DFT results

r2SCAN predicts that CuRu3Y2 [R-3m] (+1.2% equibiaxial strain in (0001)) has a V/N of 17.6 A^3/atom.

r2SCAN gives Ga5FeU [P4/mmm] (uniaxial [110] strain of +1%) (remark: doubtful) a mean density of states in a window of roughly ±0.2 eV centred on EF of 0.521 states/eV per atom, a spin polarization near the Fermi level of 8.84 % and a highest spin magnetic moment among all atomic sites of 2.115 μB.

HSE12s predicts that W3VCrN5 [R3m] (at 3 GPa) (remark: not the ground state) has a highest spin magnetic moment among all atomic sites of 2.606 μB.

MACE-MPA-0 (machine-learned potential) gives FeGa4Al [I4/mcm] a minimum optical phonon frequency ω_min at the Γ point (imaginary modes negative) of 75.16 cm^-1.

SG4 gives AuTi5 [C2/m] a mean density of states in a window of roughly ±0.2 eV centred on EF of 1.688 states/eV per atom.

WC predicts that BeCs4As2 [R-3m] (remark: doubtful: it includes the strain energy of another functional's geometry) has an E_form of -0.42 eV/atom.

LDA gives Co2BaGe [P6_3/mmc] (at 6 gigapascals) a mean density of states in a window of roughly ±0.2 eV centred on EF of 1.207 states/eV per atom, a spin polarization near the Fermi level of -32.54 % and a highest spin magnetic moment among all atomic sites of 0.333 μB.

PBEsol+DMFT gives CuNiBa2As2 [P-6m2] a computed E_gap of 0.00 eV.